First-principles data

Crystal	Symmetry	Case	Theory	Remark	Result
ZrAu	P4/nmm	-	DFT-PBEsol	-	volume 19.3 Å³ per atom
InS2Te	R-3m	(10-10) slab, 4.4-Å-thick slab	DFT-HSE06	doubtful	density of states within about 0.2 eV of the Fermi level 0.232 states/eV per atom
Ag8Au3	-	(100) film, ≈9-Å-thick layer, film plane {510} in the underlying cubic frame	DFT (LDA)	-	density of states within about 0.2 eV of the Fermi level 0.271 states/eV per atom
Sr2Au4AgGa3	C222	Sn substituting for Ga (4-fold site), 1 in 9	PET-OMat-S (machine-learned potential)	-	substitution energy -0.23 eV
Ca2Ge4Pt3Zr	P-4m2	neutral platinum vacancy (5-fold site), 30-atom supercell, referenced to the pure elements	r²SCAN+SOC	-	formation energy 1.94 eV
Ge10Mo4W	Fmmm	bismuth-for-germanium substitution (next to 5 Ge, 2 Mo and 3 W), site fraction 1/30	DFT-PBEsol	-	density of states within about 0.4 eV of the Fermi level 0.272 states/eV per atom
Ag5Cu3	R3m	-	DFT-PBEsol	-	formation energy 0.09 eV per atom
Ca2Rh3Zn	R-3m	neutral zinc vacancy, 24-atom supercell	DFT-HSE06	-	density of states within about 0.4 eV of the Fermi level 0.536 states/eV per atom
Ag4Al5Ca2	Fmmm	neutral calcium vacancy, 33-atom supercell, referenced to the pure elements	DFT-HSE06	doubtful: it includes the strain energy of another functional's geometry	formation energy 2.71 eV
InPd6Zr	P4/mmm	-	DFT-HSE06	-	density of states within about 0.4 eV of the Fermi level 0.191 states/eV per atom
GaPd2Sr2	Fdd2	-	SG4	-	density of states within about 0.2 eV of the Fermi level 0.524 states/eV per atom
FeIr2	C2/m	(100) slab, 18.6-Å-thick slab	HSE12s	not the ground state; doubtful	work function 4.76 eV
GaMg3	Pmmn	neutral magnesium vacancy (site 1 of 2), 32-atom supercell	DFT-r2SCAN	-	density of states within about 0.4 eV of the Fermi level 0.321 states/eV per atom
BaPdSSe	P21/m	-	MS2	-	calculated band gap 0.51 eV
La2RuZn4	P4/nmm	-	PET-OMat-S (machine-learned potential)	-	bulk modulus 74 GPa
GeNa2O4Zn	Pc	nitrogen-for-oxygen substitution (site 1 of 4), site fraction 1/16	LAK	-	net spin moment of the cell 1 μB; largest spin moment on one atom 0.598 μB
IrLaP2Ru	P4/nmm	(100) slab, 8.4-Å-thick slab	DFT-HSE06	-	calculated band gap 0.00 eV
CuPd2Pt6	P-6m2	-	PBEsol+DMFT	-	largest lasting moment of a d shell in the paramagnet 0.088 μB; largest instantaneous moment of a d shell 0.743 μB
AgGdMg	P-62m	(10-10) slab, 13.2-Å-thick slab	DFT-HSE06	not the ground state	work function 3.09 eV
HgS6Zn5	P3m1	phosphorus-for-sulfur substitution (site 5 of 6), site fraction 1/24	BEEF-vdW	doubtful: the moment doesn't fit the electron count, so bands are partly filled on this k-mesh	net spin moment of the cell 0.556 μB; largest spin moment on one atom 0.101 μB
AlAuCa	Pnma	neutral calcium on the gold site, 24-atom supercell, referenced to the pure elements	SevenNet-l3i5 (machine-learned potential)	-	formation energy 2.64 eV
Ag6Pt7	R-3m	(10-11) slab, 4.5-Å-thick slab	HISS	doubtful: it includes the strain energy of another functional's geometry	surface energy 1.45 J/m²
W5MoN6	P3m1	neutral W vacancy (site 5 of 5), 48-atom cell	HSE03	-	density of states within about 0.4 eV of the Fermi level 0.521 states/eV per atom
VTe3	P21/m	sheet, 1 layer	rev-vdW-DF2	-	mean distance to the nearest neighbour 2.745 Å; height between the outermost atoms 6.681 Å; lattice constant a 3.537 Å; lattice constant b 6.134 Å